Computed values

HSE06 on r²SCAN geometries predicts that Pb-doped GaN (P63mc, 2.78% of Ga sites substituted, 1.2×10²¹ cm⁻³) (neutral dopants in a periodic supercell, undoped r2SCAN lattice parameters, without SOC) (remark: not checked against measurements) has a theoretical average majority-spin Pb s-level energy in the gap above the valence-band edge of 2.38 eV, a theoretical bottom of the majority-spin Pb s level in the gap above the valence band edge of 2.38 eV, a theoretical top of the majority-spin Pb s level in the gap above the valence band edge of 2.38 eV, a filling of the majority-spin Pb s level in the gap of 100 % and a percentage of the majority-spin Pb s in-gap level residing on the Pb atom of 34 %.